Q: What does AM05 give for intermetallic YCu2Al3 in P6/mmm, hexagonal?
A: The compression modulus is 107 GPa.

Q: What does PET-OMat-S (machine-learned potential) give for the sodium gallium arsenide NaGaAs in C2/m, monoclinic (-1% biaxial strain in the (001) plane)?
A: The E(ε) − E(0) is 0.928 meV/atom and the ⟨σ∥⟩ (tension positive) is -0.614 GPa.

Q: What does PBEsol give for Pb2SSe2Sn in P-3m1, trigonal (-2% biaxial strain in the (10-10) plane) (remark: without LO-TO splitting)?
A: The highest-frequency Γ mode without LO–TO splitting is 208 cm⁻¹.

Q: What does HSE06 give for calcium indium oxide in Fd-3m, cubic (-3.6% biaxial strain in the (001) plane)?
A: The atomic volume is 13.8 Å³/atom.

Q: What does MN12-SX give for intermetallic Pd3Ag in Pm-3m, cubic (-1.5% biaxial strain in the (001) plane)?
A: The electronic DOS in a window of about ±0.2 eV centered on the Fermi energy is 0.590 states/eV per atom.

Q: What does r²SCAN+rVV10 give for LiScSnPbO6 in R3?
A: The atomic volume is 11.9 Å³/atom.

Task: estimate the HISS result for intermetallic WRuNi2 in I-4m2, tetragonal.
Answer: theoretical bandgap 0.00 eV

Q: What does PET-OMAD-S (machine-learned potential) give for intermetallic In2GaBi3 in Cm, monoclinic?
A: The modulus of rigidity (Hill average) is 11.32 GPa, the Young's modulus E in the Hill approximation is 31.45 GPa, the ν (Hill average) is 0.390, the longitudinal acoustic velocity (polycrystalline average) is 2.608 km s⁻¹, the aggregate shear-wave velocity VS is 1.109 km s⁻¹ and the Debye temperature from elastic wave velocities is 123.1 K.